First-principles data

crystal  case  functional  remark  result
O vacancy with added NH near the interface of Al2O3 on Al0.25Ga0.75N(0001)  0.8 Å into amorphous Al<sub>2</sub>O<sub>3</sub> from interface 1 (Ga face, (0001), of Al<sub>0.25</sub>Ga<sub>0.75</sub>N)  HISS  one site in one model; a metastable level in HSE06; the glass itself may hold the carrier; the same calculation in HSE06 missed its lab check  (+1/0) charge transition level above the VBM of Al<sub>0.25</sub>Ga<sub>0.75</sub>N 0.62 eV
V_Al near the Si<sub>3</sub>N<sub>4</sub>/Al<sub>0.25</sub>Ga<sub>0.75</sub>N interface on the polar faces of Al<sub>0.25</sub>Ga<sub>0.75</sub>N  5.8 Å deep in Al<sub>0.25</sub>Ga<sub>0.75</sub>N, measured from interface 1 (metal-polar (0001) face of Al<sub>0.25</sub>Ga<sub>0.75</sub>N against Si<sub>3</sub>N<sub>4</sub>), 4 N neighbours  DFT (r2SCAN)  one site in one model; not converged with the cell's size; the same calculation in HSE06 missed its lab check  (-2/-3) charge transition level above the VBM of Al<sub>0.25</sub>Ga<sub>0.75</sub>N 1.66 eV